1. GaAlNAs [Pmm2]: SCAN density of electronic states g(E) within roughly 0.2 eV on either side of the Fermi level 0.125 states/eV per atom
2. CsNaNiF6 [F-43m]: DFT-PBE calculated direct gap E_g,dir 1.774 eV
3. Pd2Si (palladium silicide) [Fm-3m]: DFT-PBEsol density of electronic states g(E) within roughly 0.2 eV on either side of the Fermi level 0.579 states/eV per atom, average Fermi velocity 5.601 10⁵ m/s
4. RuCuAl2 [P4/mmm]: DFT-PBEsol lattice constant a 4.151 Å, lattice constant c 3.014 Å, mass density 6.989 g cm⁻³, mean nearest-neighbour distance 2.565 Å